Calculated properties

r²SCAN+rVV10 gives TlMgBa₃ in Pmc2₁ a calculated band gap of 0.0 eV.
r²SCAN gives Zn₃Y₂Si in Pmc2₁ a calculated band gap of 0.0 eV.